Calculated properties

Formula & Symmetry & System & Method & Remark & Result \\
\hline
gaseous SiO2⁺ & - & doublet, cation of: silicon dioxide & ωB97X-D3(BJ) & - & shortest Si-O distance (center to ligand) 1.491 Å; longest Si-O distance (center to ligand) 1.615 Å; O-Si-O angle 180 degrees \\
SiO$_{2}$ & P3$_{1}$21, No. 152 & α-quartz structure, in shear on (10-11) along [-12-10], other stresses relaxed & r²SCAN & the indices depend on the axes' setting, which may be turned 180° about c from the usual one & shortest Si-O distance (among the unstrained crystal's neighbours, at the highest stress) 1.6 Å; longest Si-O distance (among the unstrained crystal's neighbours, at the highest stress) 1.68 Å \\
gaseous Si(OMe)2 & - & name: dimethoxosilicon & ωB97X-D3(BJ) & - & shortest Si-O distance (center to ligand) 1.636 Å; longest Si-O distance (center to ligand) 1.659 Å; O-Si-O angle 101 degrees \\